With r2SCAN, we obtain for perovskite sodium magnesium hydride (absolute temperature 300 K) a percentage ratio of third-order to harmonic forces under classical thermal sampling of 21, a Γ<sub>4ph</sub> as a percentage of Γ<sub>total</sub> for heat-carrying phonons of 13 and a percentage contribution of tunneling to thermal conductivity of 8.

Calculations on KCa<sub>12</sub>Si<sub>4</sub>O<sub>18</sub>(SO<sub>4</sub>)<sub>2</sub>F [R-3m, no. 166] (absolute temperature 300 K) with r2SCAN yield a percentage ratio of third-order to harmonic forces under classical thermal sampling of 15, a Γ<sub>4ph</sub> as a percentage of Γ<sub>total</sub> for heat-carrying phonons of 11 and a percentage contribution of tunneling to thermal conductivity of 31.

With r²SCAN+U, we obtain for the lithium uranium oxide Li<sub>7</sub>UO<sub>6</sub> [R3, no. 146] (absolute temperature 300 K) a percentage ratio of third-order to harmonic forces under classical thermal sampling of 16, a Γ<sub>4ph</sub> as a percentage of Γ<sub>total</sub> for heat-carrying phonons of 5 and a percentage contribution of tunneling to thermal conductivity of 16.

With r²SCAN+rVV10, we obtain for Ag2AlTe3 [Cc] (at 300 K) a percentage ratio of third-order to harmonic forces under classical thermal sampling of 26 and a Γ<sub>4ph</sub> as a percentage of Γ<sub>total</sub> for heat-carrying phonons of 27.

With r2SCAN, we obtain for LuMoO<sub>4</sub>Cl [P-1, no. 2] (absolute temperature 600 K) a percentage ratio of third-order to harmonic forces under classical thermal sampling of 20, a Γ<sub>4ph</sub> as a percentage of Γ<sub>total</sub> for heat-carrying phonons of 24 and a percentage contribution of tunneling to thermal conductivity of 26.

With r2SCAN, we obtain for the bismuth gallium chromium oxide BiGaCrO<sub>6</sub> [P4<sub>2</sub>nm, no. 102] (absolute temperature 300 K) a percentage ratio of third-order to harmonic forces under classical thermal sampling of 14, a Γ<sub>4ph</sub> as a percentage of Γ<sub>total</sub> for heat-carrying phonons of 4 and a percentage contribution of tunneling to thermal conductivity of 6.

With r2SCAN, we obtain for Pr3Si2S8I [C2/c] (at 300 K) a percentage ratio of third-order to harmonic forces under classical thermal sampling of 16, a Γ<sub>4ph</sub> as a percentage of Γ<sub>total</sub> for heat-carrying phonons of 10 and a percentage contribution of tunneling to thermal conductivity of 18.

Calculations on Cd<sub>2</sub>TeS [R3m, no. 160] (absolute temperature 300 K) with r²SCAN+rVV10 yield a percentage ratio of third-order to harmonic forces under classical thermal sampling of 23, a Γ<sub>4ph</sub> as a percentage of Γ<sub>total</sub> for heat-carrying phonons of 34 and a percentage contribution of tunneling to thermal conductivity of 2.

With r2SCAN, we obtain for Ag2TeO5 [Cc] (at 300 K) a percentage ratio of third-order to harmonic forces under classical thermal sampling of 16, a Γ<sub>4ph</sub> as a percentage of Γ<sub>total</sub> for heat-carrying phonons of 28 and a percentage contribution of tunneling to thermal conductivity of 22.

Calculations on the copper tin tungsten selenide Cu<sub>6</sub>SnWSe<sub>8</sub> [F-43m, no. 216] (absolute temperature 300 K) with r2SCAN yield a percentage ratio of third-order to harmonic forces under classical thermal sampling of 21, a Γ<sub>4ph</sub> as a percentage of Γ<sub>total</sub> for heat-carrying phonons of 13 and a percentage contribution of tunneling to thermal conductivity of 3.

Calculations on Ba<sub>2</sub>OTe [P4/nmm, no. 129] (absolute temperature 300 K) with r²SCAN+rVV10 yield a percentage ratio of third-order to harmonic forces under classical thermal sampling of 19, a Γ<sub>4ph</sub> as a percentage of Γ<sub>total</sub> for heat-carrying phonons of 16 and a percentage contribution of tunneling to thermal conductivity of 4.

Calculations on Ag2Nb4O11 [Cc] (at 300 K) with r2SCAN yield a percentage ratio of third-order to harmonic forces under classical thermal sampling of 14, a Γ<sub>4ph</sub> as a percentage of Γ<sub>total</sub> for heat-carrying phonons of 15 and a percentage contribution of tunneling to thermal conductivity of 67.

With r2SCAN, we obtain for the strontium bismuth indium oxide Sr<sub>2</sub>BiInO<sub>6</sub> [P2<sub>1</sub>/c, no. 14] (absolute temperature 600 K) a percentage ratio of third-order to harmonic forces under classical thermal sampling of 24, a Γ<sub>4ph</sub> as a percentage of Γ<sub>total</sub> for heat-carrying phonons of 16 and a percentage contribution of tunneling to thermal conductivity of 30.

Calculations on MgZnSi<sub>2</sub>P<sub>4</sub> [I-4, no. 82] (absolute temperature 600 K) with r2SCAN yield a percentage ratio of third-order to harmonic forces under classical thermal sampling of 22, a Γ<sub>4ph</sub> as a percentage of Γ<sub>total</sub> for heat-carrying phonons of 11 and a percentage contribution of tunneling to thermal conductivity of 2.

With r2SCAN, we obtain for Zr2O(AsO4)2 [Cmce] (at 600 K) a percentage ratio of third-order to harmonic forces under classical thermal sampling of 20, a Γ<sub>4ph</sub> as a percentage of Γ<sub>total</sub> for heat-carrying phonons of 37 and a percentage contribution of tunneling to thermal conductivity of 45.

With r2SCAN, we obtain for olivine-type NaGdGeO<sub>4</sub> (absolute temperature 300 K) a percentage ratio of third-order to harmonic forces under classical thermal sampling of 16, a Γ<sub>4ph</sub> as a percentage of Γ<sub>total</sub> for heat-carrying phonons of 5 and a percentage contribution of tunneling to thermal conductivity of 8.

Calculations on Nb3SeI3Br4 [P3m1] (at 300 K) with r²SCAN+rVV10 yield a percentage ratio of third-order to harmonic forces under classical thermal sampling of 15, a Γ<sub>4ph</sub> as a percentage of Γ<sub>total</sub> for heat-carrying phonons of 4 and a percentage contribution of tunneling to thermal conductivity of 2.

Calculations on rhombohedral boron monosulfide (absolute temperature 600 K) with r²SCAN+rVV10 yield a percentage ratio of third-order to harmonic forces under classical thermal sampling of 16, a Γ<sub>4ph</sub> as a percentage of Γ<sub>total</sub> for heat-carrying phonons of 6 and a percentage contribution of tunneling to thermal conductivity of 0.00.

With r²SCAN+U, we obtain for SrCo<sub>2</sub>(PO<sub>4</sub>)<sub>2</sub> [P-1, no. 2] (absolute temperature 600 K) a percentage ratio of third-order to harmonic forces under classical thermal sampling of 20, a Γ<sub>4ph</sub> as a percentage of Γ<sub>total</sub> for heat-carrying phonons of 27 and a percentage contribution of tunneling to thermal conductivity of 39.

With r2SCAN, we obtain for pentalithium aluminate [Pmmn, no. 59] (absolute temperature 600 K) a percentage ratio of third-order to harmonic forces under classical thermal sampling of 27, a Γ<sub>4ph</sub> as a percentage of Γ<sub>total</sub> for heat-carrying phonons of 11 and a percentage contribution of tunneling to thermal conductivity of 23.

Calculations on intermetallic CsGa<sub>3</sub> [I-4m2, no. 119] (absolute temperature 600 K) with r2SCAN yield a percentage ratio of third-order to harmonic forces under classical thermal sampling of 29, a Γ<sub>4ph</sub> as a percentage of Γ<sub>total</sub> for heat-carrying phonons of 13 and a percentage contribution of tunneling to thermal conductivity of 20.

Calculations on spinel ZnFe2O4 [Fd-3m] (at 300 K) with r²SCAN+U yield a percentage ratio of third-order to harmonic forces under classical thermal sampling of 17, a Γ<sub>4ph</sub> as a percentage of Γ<sub>total</sub> for heat-carrying phonons of 5 and a percentage contribution of tunneling to thermal conductivity of 3.

Calculations on Pr<sub>2</sub>Mn<sub>2</sub>O<sub>3</sub>Se<sub>2</sub> [I4/mmm, no. 139] (absolute temperature 300 K) with r2SCAN yield a percentage ratio of third-order to harmonic forces under classical thermal sampling of 17, a Γ<sub>4ph</sub> as a percentage of Γ<sub>total</sub> for heat-carrying phonons of 17 and a percentage contribution of tunneling to thermal conductivity of 12.

Calculations on γ-manganese(III) oxide hydroxide [P2<sub>1</sub>/c, no. 14] (absolute temperature 300 K) with r²SCAN+U yield a percentage ratio of third-order to harmonic forces under classical thermal sampling of 17, a Γ<sub>4ph</sub> as a percentage of Γ<sub>total</sub> for heat-carrying phonons of 7 and a percentage contribution of tunneling to thermal conductivity of 2.